First-principles data

Within r²SCAN+rVV10, a 2D slab of AlInCl6 (space group C2, no. 5) (3-layer) is found to have a cleaving energy of 0.20 J/m2. Within r²SCAN+rVV10, a 2D slab of TlAuBr4 (space group C2/m, no. 12) (4-layer) is found to have a cleaving energy of 0.23 J/m2. Within r²SCAN+D3(BJ), a sheet of WMoVSe6 (space group Cm) (1 layer) is found to have a cleaving energy of 0.46 J/m2. A 2D slab of ZrBrCl (space group P21/m, no. 11) (2-layer) was studied in PET-OMat-S+D3(BJ) (machine-learned potential), where its cleaving energy equals 0.34 J/m2.